crystal	case	method	remark	result
amorphous SiO2 surface with an OH density of 4.1 nm⁻²	reaction [C4H7O2]* + Ru(EtCp)2 → EtCp* + [C4H7O2]Ru(EtCp) (Ru(EtCp)2 = bis(ethylcyclopentadienyl)ruthenium) at a full inhibitor layer of butanoic acid (bound by nPrCOOH + OH* → C4H7O2* + H2O; 3.4 per nm²), less one molecule per cell,, 10 Pa gas pressure, 1.45 nm² cell	transition-state theory on r2SCAN+rVV10	not checked against measurements; from a constrained structure, not a true saddle; one patch of a glass that a learned potential made; the slab has a lower form; with estimated vibrations	log10 of the net rate per site in s⁻¹, ignoring competing reactions (150 °C) -42.9; log10 of the net rate per site in s⁻¹, ignoring competing reactions (250 °C) -35.3; log10 of the net rate per site in s⁻¹, ignoring competing reactions (350 °C) -30.1
clean Ru(0001)	reaction HfCl4 → HfCl3* + Cl* at a full inhibitor layer of iodoethane (bound by EtI → C2H4* + I* + ½ H2; 2.5 per nm²), less one molecule per cell,, 10 Pa gas pressure, 1.57 nm² cell	transition-state theory on optB88-vdW//r2SCAN+rVV10	not checked against measurements; from a constrained structure, not a true saddle; the product can fall back, so it assumes a further step that takes 1 s; with estimated vibrations	log10 of the net rate per site in s⁻¹, ignoring competing reactions (150 °C) -1.4; log10 of the net rate per site in s⁻¹, ignoring competing reactions (250 °C) -1.1; log10 of the net rate per site in s⁻¹, ignoring competing reactions (350 °C) -0.8
clean W(110)	reaction HfCp2Me2 → Hf(C5H5)2Me* + Me* (HfCp2Me2 = bis(cyclopentadienyl)dimethylhafnium) at a full inhibitor layer of aniline (bound by aniline → C6H6N* + ½ H2; 2.0 per nm²), less one molecule per cell,, 10 Pa gas pressure, 1.48 nm² cell	transition-state theory on r2SCAN+rVV10	not checked against measurements; the product can fall back, so it assumes a further step that takes 1 s; with estimated vibrations	log10 of the net rate per site in s⁻¹, ignoring competing reactions (150 °C) -6.6; log10 of the net rate per site in s⁻¹, ignoring competing reactions (250 °C) -5.4; log10 of the net rate per site in s⁻¹, ignoring competing reactions (350 °C) -4.8
hydroxylated monoclinic ZrO2(-111), with 4.5 bridging OH per nm²	reaction O-H* + Ru(EtCp)(NC4H4) → O-Ru(EtCp)* + pyrrole (Ru(EtCp)(NC4H4) = (ethylcyclopentadienyl)(pyrrolyl)ruthenium), 1.33 nm² cell, gas at 10 Pa	transition-state theory on optB88-vdW//r2SCAN+rVV10	r2SCAN+rVV10 missed its lab check on sticking probabilities; a higher saddle may lie on the way; a lower path may exist	log10 of the net rate per site in s⁻¹, ignoring competing reactions (150 °C) -2.5; log10 of the net rate per site in s⁻¹, ignoring competing reactions (250 °C) 0.6; log10 of the net rate per site in s⁻¹, ignoring competing reactions (350 °C) 1.1; log10 of the net rate per site in s⁻¹, ignoring competing reactions (450 °C) 0.9
amorphous Al2O3 surface with an OH density of 7.2 nm⁻²	reaction O-H* + HfCl4 → O-HfCl3* + HCl at a full inhibitor layer of acetic acid (bound by AcOH + OH* → C2H3O2* + H2O; 5.4 per nm²), less one molecule per cell,, 10 Pa gas pressure, 1.11 nm² cell	transition-state theory on optB88-vdW//r2SCAN+rVV10	not checked against measurements; one patch of a glass that a learned potential made; the reference layer relaxed to a lower form; the slab has a lower form; with estimated vibrations	log10 of the net rate per site in s⁻¹, ignoring competing reactions (150 °C) -8.8; log10 of the net rate per site in s⁻¹, ignoring competing reactions (250 °C) -4.6; log10 of the net rate per site in s⁻¹, ignoring competing reactions (350 °C) -2.2
H-terminated Si(100)-(2×1), one H per surface dimer atom	reaction HfI4 → HfI3* + I* (opening one of the surface's Si-Si bonds), 10 Pa gas pressure, 1.18 nm² cell	transition-state theory on optB88-vdW//r2SCAN+rVV10	r2SCAN+rVV10 missed its lab check on sticking probabilities; a lower path may exist; the product can fall back, so it assumes a further step that takes 1 s; with estimated vibrations	log10 of the net rate per site in s⁻¹, ignoring competing reactions (150 °C) -33.2; log10 of the net rate per site in s⁻¹, ignoring competing reactions (250 °C) -29.7; log10 of the net rate per site in s⁻¹, ignoring competing reactions (350 °C) -27.3; log10 of the net rate per site in s⁻¹, ignoring competing reactions (450 °C) -25.5
bare Mo(110)	reaction MoCl5 → MoCl4* + Cl* at a full inhibitor layer of hexafluoroacetylacetone (enol) (bound by Hhfac → C5HO2F6* + ½ H2; 2.6 per nm²), 1.54 nm² cell, gas at 10 Pa	transition-state theory on optB88-vdW//r2SCAN+rVV10	not checked against measurements; from a constrained structure, not a true saddle; its electronic state is in doubt; the product can fall back, so it assumes a further step that takes 1 s; the top may be a constrained point on the way into the layer; with estimated vibrations	log10 of the net rate per site in s⁻¹, ignoring competing reactions (250 °C) -8.1; log10 of the net rate per site in s⁻¹, ignoring competing reactions (400 °C) -9.5; log10 of the net rate per site in s⁻¹, ignoring competing reactions (550 °C) -10.3
O-covered TiN(111) (1 ML O in the sites the next N layer would occupy), 1/3 of the O carrying H	reaction O-H* + Ru(chd)(CO)3 → O-Ru(CO)3(chd·H)* (Ru(chd)(CO)3 = tricarbonyl(1,3-cyclohexadiene)ruthenium), 10 Pa gas pressure, 0.93 nm² cell	transition-state theory on optB88-vdW//r2SCAN+rVV10	r2SCAN+rVV10 missed its lab check on sticking probabilities; with estimated vibrations	log10 of the net rate per site in s⁻¹, ignoring competing reactions (150 °C) -13.7; log10 of the net rate per site in s⁻¹, ignoring competing reactions (250 °C) -11.0; log10 of the net rate per site in s⁻¹, ignoring competing reactions (350 °C) -9.2; log10 of the net rate per site in s⁻¹, ignoring competing reactions (450 °C) -7.9